[r2SCAN+rVV10//rev-vdW-DF2] dissociation step *CCHCHCC → *CCHCHC + *C on the (100) facet of Rh (remark: the same calculation in rev-vdW-DF2 missed its lab check): energy barrier for the surface reaction from the adsorbed initial state = 0.79 eV
[optB88-vdW//rev-vdW-DF2] loss of one H atom from adsorbed HCOOH to the Mo(110) surface, leaving HCOO* and H*, at a (CH3)3CN precoverage of 1.7 per nm², lateral cell area: 1.75 nm² (remark: the same calculation in rev-vdW-DF2 missed its lab check on clean surfaces' barriers; further bonds break past the saddle): energy barrier for the surface reaction from the adsorbed initial state = 0.51 eV, reverse activation energy relative to the separately adsorbed products = 1.75 eV